RPBE//r²SCAN+rVV10 gives the reaction S(g) → S(surface) on hexagonal 4H-SiC(11-20), initially bare, with S adsorbed at 7.5 per nm² (1.07 nm² supercell) (remark: r2SCAN+rVV10 missed its lab check on metals) a mean reaction energy (from zero up to this coverage) of -4.08 eV.
RPBE//r²SCAN+rVV10 gives the reaction 1/2 I2(g) → I(surface) on initially bare Si(111), with adatoms and rest atoms (2×2), after adsorbing 7.8 I per nm² (1.53 nm² cell) (remark: r2SCAN+rVV10 missed its lab check on metals; a rebuilt layer, which a real surface needn't reach) a mean reaction energy (from zero up to this coverage) of -1.06 eV and a mean reaction energy (from 5.2 per nm² up to this coverage) of -0.37 eV.
RPBE//r²SCAN+rVV10 gives the reaction O(g) → O(surface) on diamond(100)-(2×1), with one H on each dimer atom, after adsorbing 2.0 O per nm² (1.01 nm² cell) (remark: r2SCAN+rVV10 missed its lab check on metals; a rebuilt layer, which a real surface needn't reach) a mean reaction energy (from zero up to this coverage) of -4.14 eV.
r²SCAN+rVV10 predicts that the reaction Cl(g) → Cl(surface) on rearranged form of bare β-Si3N4(0001), after adsorbing 5.3 Cl per nm² (1.50 nm² cell) (remark: not checked against measurements; a rebuilt layer, which a real surface needn't reach; its edge-sharing tetrahedra may be unusually reactive) has a mean reaction energy (from zero up to this coverage) of -3.74 eV.
r²SCAN+rVV10 predicts that the reaction HCl(g) → HCl(surface, split or whole) on tetragonal SrTiO3(001) with a TiO2 top layer, initially bare, after 0.8 HCl per nm² are adsorbed (1.21 nm² supercell) (remark: not checked against measurements) has a mean reaction energy (from zero up to this coverage) of -1.94 eV.
rev-vdW-DF2//r²SCAN+rVV10 gives the reaction 1/2 H2(g) → H(surface) on initially bare GaN(10-10), after adsorbing 2.0 H per nm² (0.99 nm² cell) (remark: not checked against measurements) a mean reaction energy (from zero up to this coverage) of -0.86 eV.
HSE06//r²SCAN+rVV10 gives the reaction O(surface) + H2S(g) → S(surface) + H2O(g) on initially bare rutile SnO2(110), after replacing 1.6 O per nm² by S (1.29 nm² supercell) (remark: not checked against measurements; sensitive to the slab's thickness) a mean reaction energy (from zero up to this coverage) of -0.73 eV and a mean reaction energy (from 0.8 per nm² up to this coverage) of -0.69 eV.
rev-vdW-DF2//r²SCAN+rVV10 predicts that the reaction 1/2 F2(g) → F(surface) on F/Au(100) with 3.0 F atoms nm⁻² adsorbed on the originally clean surface (1.34 nm² supercell) (remark: r2SCAN+rVV10 missed its lab check) has a mean reaction energy (from zero up to this coverage) of -2.00 eV and a mean reaction energy (from 0.7 per nm² up to this coverage) of -2.00 eV.
rev-vdW-DF2//r²SCAN+rVV10 gives the reaction 1/2 N2(g) → N(surface) on initially bare W(110), after adsorbing 10.6 N per nm² (0.85 nm² cell) (remark: r2SCAN+rVV10 missed its lab check; a rebuilt layer, which a real surface needn't reach) a mean reaction energy (from zero up to this coverage) of -1.63 eV and a mean reaction energy (from 7.1 per nm² up to this coverage) of -1.19 eV.
r²SCAN+rVV10 predicts that the reaction N(g) → N(surface) on N/Ir(100) with 3.4 N atoms nm⁻² adsorbed on the originally clean surface (1.18 nm² supercell) (remark: this method missed its lab check; a rebuilt layer, which a real surface needn't reach) has a mean reaction energy (from zero up to this coverage) of -5.18 eV.
r²SCAN+rVV10 gives the reaction 1/2 Br2(g) → Br(surface) on clean ZrN(100) surface after uptake of 9.5 Br atoms/nm² (0.84 nm² supercell) (remark: not checked against measurements) a mean reaction energy (from zero up to this coverage) of -2.45 eV and a mean reaction energy (from 7.2 per nm² up to this coverage) of -1.65 eV.
(RPA+rSE)@PBEsol//r²SCAN+rVV10 gives the reaction HF(g) → HF(surface, split or whole) on hydroxylated m-ZrO2(001) (7.5 bridging OH/nm²) after adsorption of 3.7 HF/nm² (1.07 nm² supercell) (remark: not checked against measurements; rSE may overbind here) a mean reaction energy (from zero up to this coverage) of -1.53 eV.
HSE06//r²SCAN+rVV10 predicts that the reaction 1/2 H2(g) → H(surface) on rearranged, otherwise bare β-Ga2O3(010) slab with H adatoms at an areal density of 20.4 nm⁻² (1.37 nm² supercell) (remark: not checked against measurements; a rebuilt layer, which a real surface needn't reach) has a mean reaction energy (from 14.6 per nm² up to this coverage) of 0.17 eV.
RPBE//r²SCAN+rVV10 gives the reaction H2S(g) → S(surface) + H2(g) on S/Rh(111) with 4.0 S atoms nm⁻² adsorbed on the originally clean surface (0.75 nm² supercell) (remark: r2SCAN+rVV10 missed its lab check; r2SCAN+rVV10's magnetism here may be an artefact) a mean reaction energy (from zero up to this coverage) of -1.75 eV.
rev-vdW-DF2//r²SCAN+rVV10 predicts that the reaction 1/2 H2(g) → H(surface) on H/Ag(111) with 10.4 H atoms nm⁻² adsorbed on the originally clean surface (0.86 nm² supercell) (remark: r2SCAN+rVV10 missed its lab check) has a mean reaction energy (from zero up to this coverage) of 0.19 eV and a mean reaction energy (from 7.0 per nm² up to this coverage) of 0.24 eV.